Simulation summary

compound; symmetry; case; functional; net spin moment of the cell [μB]; largest spin moment on one atom [μB]
SrPb2F6; Immm; neutral F vacancy (10-fold site), 36-atom cell; r²SCAN; 1; 0.096
orthorhombic FeSi₂; Cmce; Mn_Fe defect (site 1 of 2), 1 out of 8; r²SCAN; 1; 1.239